rev-vdW-DF2 run on GeSb2Te4, two-dimensional crystal (remark: doubtful) finished: ionization potential = 4.77 eV
DFT-r2SCAN run on TiSe2, two-dimensional crystal, isotropic in-plane strain of +3% finished: ionization potential = 5.60 eV
DFT-PBEsol run on GeSnCl4, two-dimensional crystal, at the lattice parameters of CdSnCl4 finished: ionization potential = 6.95 eV
DFT-PBEsol run on PbTe, two-dimensional crystal finished: ionization potential = 4.50 eV
DFT-PBEsol run on BiSbS3, two-dimensional crystal finished: ionization potential = 6.26 eV
DFT-PBEsol run on ZrAsBr, two-dimensional crystal, uniaxially strained in-plane by +2.4%, normal to a shortest lattice vector, remaining dimensions unchanged (remark: doubtful) finished: ionization potential = 5.23 eV
DFT (LDA) run on HfZrSe4, two-dimensional crystal finished: ionization potential = 5.61 eV
SCAN run on HfSn2S5Se, two-dimensional crystal (remark: doubtful) finished: ionization potential = 6.67 eV
RPBE+D3 run on Bi2Te3, sheet, +3% uniaxial strain along a shortest lattice vector, other dimensions held finished: ionization potential = 5.35 eV
LAK run on SiP, two-dimensional crystal, isotropic in-plane strain of -2% finished: ionization potential = 6.17 eV
DFT-PBEsol run on ZrSSe, two-dimensional crystal, isotropic in-plane strain of +0.5% (remark: doubtful) finished: ionization potential = 5.86 eV
DFT-PBE run on InTe, two-dimensional crystal, at the lattice parameters of InSe finished: ionization potential = 4.98 eV
DFT-HSE06 run on Sb2Se2Te, sheet (remark: doubtful) finished: ionization potential = 5.37 eV
DFT-r2SCAN run on InI, sheet finished: ionization potential = 5.12 eV
PBEsol+D3(BJ) run on In2NCl, sheet finished: ionization potential = 5.58 eV
DFT-PBE run on Sb4SSe3Te2, two-dimensional crystal finished: ionization potential = 5.17 eV